crystal & case & theory & remark & log10 of the Ru(0001)/HfO$_2$ uptake rate ratio at 150 °C & log10 of the Ru(0001)/HfO$_2$ uptake rate ratio at 250 °C & log10 of the Ru(0001)/HfO$_2$ uptake rate ratio at 350 °C \\
\hline
bare Ru(0001) versus amorphous HfO2 with 6.7 OH per nm² & initial uptake of (cyclopentadienyl)trimethoxohafnium after the inhibitor bis(dimethylamino)dimethylsilane (100 Pa; a layer with a one-molecule gap in each cell wherever it stays), precursor at 10 Pa & transition-state theory on optB88-vdW//r²SCAN+rVV10 (no better than guessing on published processes) & r2SCAN+rVV10 missed its lab check on sticking probabilities; first steps on ideal surfaces, not a film's selectivity; one patch of a glass that a learned potential made; this approach missed its lab check on selectivity; uptake on HfO2 may be too high; uptake on Ru(0001) may be too high & -1.4 & -3.1 & -4.1 \\